First-principles data

At the r2SCAN meta-GGA level, Au₂Rb₂I₅Cl in Cm shows a shortest Cl–neighbor distance in the first coordination shell of 2.329 angstrom and a first-shell Cl bond distance (max.) of 2.329 angstrom.
At the rVV10 level, NiCdCl₄ in C2/m shows a shortest Cl–neighbor distance in the first coordination shell of 2.436 angstrom and a first-shell Cl bond distance (max.) of 2.662 angstrom.
According to PBE+D3(BJ), ZrCl4 in P2/c has a shortest Cl–neighbor distance in the first coordination shell of 2.325 angstrom and a first-shell Cl bond distance (max.) of 2.678 angstrom.
According to PBE+D3(BJ), Hf2Br3Cl3 in Cm has a shortest Cl–neighbor distance in the first coordination shell of 2.462 angstrom and a first-shell Cl bond distance (max.) of 2.557 angstrom.